Calculations on Si6CGe5 (P3m1, no. 156) (+1.5% (0001) biaxial strain) with GFN1-xTB (tight binding) yield a volume per atom of 21.4 Å3/atom.
With MACE-MPA-0+D3(BJ) (machine-learned potential), we obtain for Sr2HfSnO6 (P4/mmm) (at 2.5 GPa) a volume per atom of 13.5 Å3/atom.